Computed values

YRuGa3 (space group Pm-3m), In substituting for Ga (10-fold site), 1 in 18 by hybrid DFT (HSE06) -> N(E) within ~0.4 eV of EF 0.327 states/eV per atom
SrInBi₂ (space group P4/mmm), neutral Srᵢ, supercell of 32 atoms by hybrid DFT (HSE06) -> N(E) within ~0.4 eV of EF 0.377 states/eV per atom
Pd₆Au₅Al (space group Immm) by DFT (PBEsol) -> N(E) within ~0.4 eV of EF 0.505 states/eV per atom, GH 39.04 GPa, VRH Young's modulus 109.4 GPa, Poisson's ratio from the Hill-averaged bulk and shear moduli 0.401, isotropic aggregate VP 4.003 km/s, polycrystalline shear wave velocity 1.627 km/s
V₅S₈ (space group C2/m), Ru(V) (site 1 of 3), 1 of 10 replaced by optB88-vdW -> N(E) within ~0.4 eV of EF 0.622 states/eV per atom, spin polarization near EF 10.52 %, total spin moment per cell 1.583 μ_B, maximum atom-resolved spin moment 1.435 μ_B
HfRuPdGa (space group I-4m2) by DFT (LDA) -> N(E) within ~0.4 eV of EF 0.329 states/eV per atom
MgWRh₆ (space group P4/mmm) by DFT (LDA) -> N(E) within ~0.4 eV of EF 0.868 states/eV per atom
Ti3AlC (space group R-3m), Mo substituting for Al, 1 in 7 by hybrid DFT (HSE06) -> N(E) within ~0.4 eV of EF 0.402 states/eV per atom
ordered PdIn₀.₇₅Al₀.₂₅ (space group P4/mmm) by HSEsol (remark: doubtful) -> N(E) within ~0.4 eV of EF 0.231 states/eV per atom